Simulation summary

According to r2SCAN+rVV10, X1-La2SiO5(010) on half-Heusler NbFeSb(110) has a work of separation of 1.37 J m-2, a minimum atom–atom distance between film and substrate of 2.01 angstrom and an interface dipole (ID) of -1.19 eV.
At the r2SCAN+rVV10 level, Fm-3m RbCl(110) on R-3m RbHoSe2(10-14) shows a work of separation of 0.326 J m-2, a minimum atom–atom distance between film and substrate of 2.86 angstrom and an interface dipole (ID) of -0.770 eV.
At the r2SCAN+rVV10 level, zinc-blende ZnTe(110) on PbFCl-type BaHBr(001) shows a work of separation of 0.156 J m-2, a minimum atom–atom distance between film and substrate of 3.55 angstrom and an interface dipole (ID) of -0.204 eV.
At the r2SCAN+rVV10 level, cubic AgCl(100) on orthorhombic BaNb2O6(001), fit 2 shows a work of separation of 0.759 J m-2, a minimum atom–atom distance between film and substrate of 2.21 angstrom and an interface dipole (ID) of 1.18 eV.
At the r2SCAN+rVV10 level, tetragonal WSi2(101) on orthorhombic Zn2SnO4(100) [spinel (110)] (remark: this method failed a lab check: work of separation) shows a work of separation of 2.20 J m-2.
At the r2SCAN+rVV10 level, Fm-3m Ir(111) on P4/nmm Ta2Se(001) shows a work of separation of 1.41 J m-2, a minimum atom–atom distance between film and substrate of 2.47 angstrom and an interfacial contact potential of 1.89 eV.
According to r2SCAN+rVV10, Fm-3m Au(111) on P-3m1 CaI2(0001) (remark: this method failed a lab check: work of separation) has a work of separation of 0.357 J m-2.
At the r2SCAN+rVV10 level, monoclinic TaON(100) on hexagonal CdSe(11-20) shows a work of separation of 0.812 J m-2, a minimum atom–atom distance between film and substrate of 2.25 angstrom and an interface dipole (ID) of 0.374 eV.
According to r2SCAN+rVV10, cubic KTaO3(110) on rhombohedral RbTmO2(10-11) has a work of separation of 1.10 J m-2, a minimum atom–atom distance between film and substrate of 1.86 angstrom and an interface dipole (ID) of 2.55 eV.
According to r2SCAN+rVV10, hexagonal AlN(10-10) on monoclinic InGa3N4(010) [wurtzite (11-20)] has a work of separation of 2.08 J m-2, a minimum atom–atom distance between film and substrate of 1.93 angstrom and an interface dipole (ID) of -0.0458 eV.
At the r2SCAN+rVV10 level, hexagonal CdS(10-10) on InSe(0001) (P63/mmc) shows a work of separation of 0.318 J m-2, a minimum atom–atom distance between film and substrate of 3.07 angstrom and an interface dipole (ID) of 0.639 eV.
At the r2SCAN+rVV10 level, cubic SrF2(110) on tetragonal Ba2CaWO6(001), fit 3 shows a work of separation of 0.803 J m-2, a minimum atom–atom distance between film and substrate of 2.18 angstrom and an interface dipole (ID) of -0.474 eV.